First-principles data

* XeF<sub>2</sub> on chlorinated rutile TiO<sub>2</sub>(110) (2.6 terminal Cl and 2.6 bridging Cl per nm²), intact molecule, surface coverage 0.87 nm^-2: rev-vdW-DF2//r2SCAN+rVV10 (remark: not checked against measurements; depends on the slab's thickness; at best metastable, as a reacted form is lower in r2SCAN+rVV10) adsorption energy (negative if bound) -0.87 eV
* β-Si3N4 in P63/m, Os on Si's site, net spin 2 μB at charge -4 and 1 μB at charge -5, in a metastable form at charge -5: DFT-r2SCAN (remark: one charge is never the lowest (negative U); the spin is unsure; an unsure charge correction; such values missed their lab check) emission width at 0 K (hole capture at charge -5) 0.46 eV
* Li + Br system (two neutral atoms in free space), state: lowest found, energy reference: free atoms: scalar-relativistic ωB97M-V (remark: not checked against measurements) interaction energy (0.35 Å apart) 638.1 eV, interaction energy (0.4 Å apart) 470.6 eV, interaction energy (0.45 Å apart) 350.9 eV, interaction energy (0.5 Å apart) 262.6 eV, interaction energy (0.6 Å apart) 150.8 eV, interaction energy (0.7 Å apart) 91.26 eV
* TiO<sub>2</sub> (anatase, 8 f.u.) with Ti partially replaced by 1 Ga and 1 Ta, energetically most favorable arrangement found, stress-free cell (P-42m): r2SCAN+rVV10 (remark: not checked against measurements) largest displacement of O from its ideal site 0.05 Å
* bulk solid phase of ZnO in P63mc, etch reaction ZnO(s) + 2 HCl(g) + NMe3(g) → ZnCl2(NMe3)(g) + H2O(g): rev-vdW-DF2//r2SCAN+rVV10 (remark: only r2SCAN+rVV10 has a lab check's verdict) overall reaction energy per atom removed -1.10 eV
* the reaction CH3C(CH2)(O)C(CH2)CH2* + O* → CH3C(CH2)(O)C(CH)CH2* + OH* on Ru(10-11): rev-vdW-DF2 C-H distance in the transition state (breaking bond) 1.52 Å, H-O distance in the transition state (forming bond) 1.38 Å, magnitude of the transition state's imaginary frequency (rigid slab) 1564 cm-1, net Bader charge on the adsorbate in the transition state -1.78 e, zero-point correction to the forward barrier -0.18 eV
* amorphous oxide with a metal composition of In:Ga:Zn = 4:1:1, O atom (bonded to 3 In at 2.06 to 2.17 Å), non-defective cell, melt-quench realization 2: r2SCAN with semicore states (remark: such values missed their lab check; a learned potential made the glass) quadrupole coupling C_Q of ¹⁷O 4.82 MHz
* hydroxylated ZrO<sub>2</sub>(-111) in the monoclinic phase, with 4.5 bridging OH/nm², reaction O-[C4H12NSi]* + Zr(NMe2)4 → O-Zr(NMe2)3* + [C4H12NSi]NMe2* (Zr(NMe2)4 = tetrakis(dimethylamido)zirconium) at a full inhibitor layer of bis(dimethylamino)dimethylsilane (bound by SiMe2(NMe2)2 + H* → SiC4H12N* + C2H7N; 2.3 per nm²), less one molecule per cell,, in-plane cell area 1.33 nm², pressure of the gas 10 Pa: transition-state theory on HSE06-D3(BJ)//r2SCAN+rVV10 (remark: not checked against measurements; an unconfirmed saddle; other bonds change too; the product can fall back, so it assumes a further step that takes 1 s; with estimated vibrations) log10 of the net rate per site in s⁻¹, ignoring competing reactions (150 °C) -37.0, log10 of the net rate per site in s⁻¹, ignoring competing reactions (250 °C) -28.4, log10 of the net rate per site in s⁻¹, ignoring competing reactions (350 °C) -25.3